* gas-phase dissociation PhCN → C7H4N (SMILES N#Cc1[c]cccc1) + H, parent molecule: benzonitrile: r2SCAN-D4//ωB97X-D3(BJ) (remark: not checked against measurements) 0 K bond dissociation energy 4.63 eV
* anatase cell of 8 TiO2 units with 6 of its titanium atoms replaced by zirconium, P-1, one SQS, σij = 0, ideal anatase frame with a ≤ b: LDA (remark: not checked against measurements) a-axis length 3.897 Å, unit cell parameter b 3.909 Å, c-axis length 10.364 Å, Vf.u. 39.46 Å3, largest cell-angle deviation Δθ_max from 90° 1.5 degrees
* one added water molecule (whole or as two hydroxyls) in amorphous In-Ga-Zn oxide (In:Ga:Zn = 1:3:2), at a site beside a void where it rests at charge 0 as two hydroxyls, with O bonded to Ga at 1.91 Å, Zn at 2.05 Å, and O bonded to Zn at 2.03 Å, Zn at 2.06 Å, In at 2.17 Å: DD-PBE0 (remark: a learned potential made the glass; not checked against measurements, and a related check on crystals missed; one site in one model; includes a lasting rearrangement of the glass) total energy of the two-hydroxyl configuration minus that of the molecular configuration -1.38 eV
* α-cristobalite SiO2(101) with 4.9 single silanols per nm², etch step (*NH)2(*O)SiF + HF(g) + HF(g) → (*NH)(*O)SiF2···*NH2 + HF(g) (HF adding across the Si-N back bond, with a second HF as the proton's relay; NH in place of two of the site's O neighbours), 1.63 nm² cell: ωB97M-V//r2SCAN+rVV10 (remark: not checked against measurements) ΔEco-ads of the two molecules prior to reaction (negative means binding) -0.88 eV, E_rxn, isolated reactants to isolated products -0.29 eV, reaction energy from the separated reactants to the separated products, at the best site found -0.50 eV, reaction energy to the adsorbed products, referenced to the separated reactants, excluding desorption -0.90 eV
* amorphous ternary oxide containing gallium and zinc in a mole ratio of 1 to 1, O atom (neighbours Ga at 1.81 Å (which has 4 O), Ga at 1.84 Å (3 O), Zn at 2.03 Å (5 O); 3.06 Å from the defect) at an O vacancy holding one H (charge 0; as H on metal; the missing O was bonded to 2 Ga and 1 Zn; nearest metals Ga at 1.8 Å, Ga at 2.0 Å, Zn at 2.4 Å, Ga at 3.6 Å and Ga at 3.7 Å): HSE06 on r2SCAN geometries (remark: not checked against measurements; a learned potential made the glass; this form is never the stable one in HSE06) ¹⁷O isotropic hyperfine coupling constant -43.8 MHz, ¹⁷O hyperfine principal value (smallest in magnitude) -32.5 MHz, ¹⁷O hyperfine principal value (intermediate in magnitude) -33.0 MHz, largest-magnitude ¹⁷O A-tensor principal component -65.9 MHz
* cubic Sc2O3 in Ia-3, F on O's site: DD-RSH-CAM (remark: a charge may not be stable; the host's gap may be too wide; this method missed its lab check) ε(+1/0) − Ev 6.38 eV, Ec − ε(+1/0) 0.90 eV, ε(0/−1) − Ev 6.45 eV, Ec − ε(0/−1) 0.82 eV
* scandium trialuminide in Pm-3m, Cr on Sc's site at the antiphase boundary on (111), fault vector 1/2[1-10]: r2SCAN (remark: not checked against measurements; the reference site may not be converged) segregation energy at the site closest to the fault plane (negative = bound) -0.494 eV, Δγ per 1% of sites (dilute random solution estimate) -5.0 mJ/m²
* Ru2Si in Pnma: RPBE on rescaled r2SCAN geometries (remark: not checked against measurements) bulk ballistic conductance per unit area along [001] at 300 K 0.533 ×10¹⁵ S/m²
* gaseous MgH(OiPr)⁻, doublet, anion of: hydrido(isopropoxo)magnesium: ωB97X-D3(BJ) vibrational zero-point energy 2.756 eV
* gas-phase dissociative ionization e⁻ + SnCl3(OtBu) → SnCl2(OtBu)⁺ + Cl + 2 e⁻: B2GP-PLYP-D3(BJ)//ωB97X-D3(BJ) (remark: not checked against measurements) minimum energy thermochemically required for the reaction at 0 K 11.51 eV
* elementary step CH2C(O)O* + O* → CHC(O)O* + OH* on Ru(10-15): harmonic transition-state theory on RPBE//rev-vdW-DF2 log₁₀(k1/s⁻¹), forward step, per site with θ = 1 for each adsorbed reactant, T = 200 °C -5.8, log₁₀(k1/s⁻¹), forward step, per site with θ = 1 for each adsorbed reactant, T = 300 °C -2.4, log₁₀(k1/s⁻¹), forward step, per site with θ = 1 for each adsorbed reactant, T = 400 °C -0.1, log10 of the reverse reaction rate per site in s⁻¹ at unit coverages and 300 °C 2.6
* unsupported 8-cation-layer HfO2 (110) slab cleaved from the tetragonal P42/nmc phase, reference cell for hkl: 3.6 × 3.6 × 5.2 Å, adsorbate loading per face: 2 H2O per 26 Å²: r2SCAN+rVV10 (remark: this method missed its lab check; it may have no barrier to the lower form; only metastable) surface energy σ (mean of both faces, relative to the crystal and free H2O at 0 K) -0.25 J/m2, integral adsorption energy per H2O, starting from the uncovered film (negative for exothermic uptake) -1.951 eV
* C16 Zr2Ni, r2SCAN lattice parameters and atomic positions: LAK + Boltzmann transport with a constant mean free path (remark: the same calculation in r2SCAN missed its lab check; the mean Hall coefficient's sign depends on the scattering that is assumed) 295 K Hall concentration (unsigned, from the mean Hall coefficient) 3.47 ×10²² cm⁻³, Hall mobility at 295 K divided by the mean free path in nm 1.13 cm² V⁻¹ s⁻¹
* La-substituted GaN in the layered hexagonal phase, kept flat, with La at 8.33% cation-site occupancy, εxx = εyy = 0% referred to the wurtzite phase's (0001) plane, one SQS realization, Ga44La4N48: LDA (remark: not checked against measurements) film energy relative to the wurtzite-type film 506.9 meV per formula unit
* neutral Be atom interacting with a neutral Ti atom in vacuum, lowest electronic state located, positive if the negative end points away from Ti: scalar-relativistic r2SCAN dipole moment at a separation of 0.3 Å 2.01 D, dipole moment at a separation of 0.35 Å 1.91 D, dipole moment at a separation of 0.4 Å 1.88 D, dipole moment at a separation of 0.45 Å 1.91 D, dipole moment at a separation of 0.5 Å 2.01 D, dipole moment at a separation of 0.6 Å 2.52 D
* Zr5Sb4 in P63/mcm, r2SCAN lattice parameters and atomic positions: LAK areal ballistic conductance for transport normal to the (0001) plane 0.494 ×10¹⁵ S/m², areal ballistic conductance for transport normal to the (10-10) plane 0.321 ×10¹⁵ S/m², areal ballistic conductance for transport normal to the (11-20) plane 0.325 ×10¹⁵ S/m², areal ballistic conductance for transport normal to the (10-11) plane 0.452 ×10¹⁵ S/m²